r2SCAN run on LiV3O8 (lithium trivanadate) (P2_1/m) finished: theoretical widest band gap in the vicinity of the Fermi level = 1.889 eV, theoretical gap between the highest occupied and lowest unoccupied levels = 1.889 eV
PBEsol run on double perovskite strontium aluminum tantalate (Fm-3m), Sb-on-Al substitution, 1/4 substitution (remark: doubtful: it includes the strain energy of another functional's geometry) finished: substitutional energy = 8.0 eV
r²SCAN+rVV10 run on CaNi2P4 (Fddd) finished: average DOS within approximately ±0.4 eV of the Fermi level = 0.371 states/eV per atom
PBEsol run on Mo2Pd3 intermetallic (I4/mmm), (110) facet, t_film = 7.7 Å finished: average DOS within approximately ±0.2 eV of the Fermi level = 0.937 states/eV per atom
DD-r²SCANH run on double perovskite La2MgGeO6, Pb-on-Mg substitution, 1/4 substitution finished: theoretical widest band gap in the vicinity of the Fermi level = 4.467 eV, theoretical gap between the highest occupied and lowest unoccupied levels = 4.467 eV
LAK run on W6PdIr intermetallic (Pm-3) finished: volume = 16 Å³/atom
r2SCAN run on tetragonal copper cadmium germanium selenide, Ta-on-Cd substitution, 1/4 substitution finished: a-axis length = 5.800 Å, cell length c = 11.12 Å, mean dopant–neighbour distance over the 4 closest atoms = 2.429 Å, per-atom volume change ΔV/V_0 = 1.296 %
PBEsol run on BaSrHfS4 (barium strontium hafnium sulfide) (I4mm) finished: volume = 26 Å³/atom
r2SCAN run on BaAu2Ga2 intermetallic (I4/mmm), (100) facet, t_film = 9.1 Å finished: average nearest-neighbor distance ⟨d_NN⟩ = 2.778 Å, film thickness (nucleus to nucleus) = 6.881 Å, minimum interatomic distance = 2.598 Å
r2SCAN run on Sc3VO6 (scandium vanadium oxide) (R-3) finished: largest local magnetic moment (spin contribution) = 1.628 μ_B
MACE-MPA-0 (machine-learned potential) run on ordered GaAs0.25Sb0.75 (P-4m2), Al-on-Ga substitution (next to 2 As and 2 Sb), 1/16 substitution finished: substitutional energy = -0.1 eV
r2SCAN run on Ru5Co intermetallic (R32), (10-10) facet, t_film = 4.0 Å finished: average DOS within approximately ±0.2 eV of the Fermi level = 1.101 states/eV per atom, spin polarization P close to the Fermi level = 4.16 %, largest local magnetic moment (spin contribution) = 2.131 μ_B
vdW-DF run on Cu7Zn intermetallic (Fm-3m), neutral Zn vacancy, 32-atom supercell finished: average DOS within approximately ±0.4 eV of the Fermi level = 0.293 states/eV per atom
LDA run on In3AlGa2Sb6 (indium aluminum gallium antimonide) (P31m) finished: polycrystalline longitudinal elastic wave velocity v_l = 3.889 km s⁻¹, polycrystalline shear wave velocity = 2.160 km s⁻¹, elastic-constant Debye temperature T_D = 228.4 K
HSE03 run on TiNb2Ru6Al3 intermetallic (I4/mmm), neutral Ru antisite on the Nb site, 24-atom supercell finished: average DOS within approximately ±0.4 eV of the Fermi level = 0.397 states/eV per atom
HSE06 run on Zr4InGe (zirconium indium germanide) (P4/mcc), neutral Ge vacancy, 24-atom supercell finished: average DOS within approximately ±0.4 eV of the Fermi level = 0.705 states/eV per atom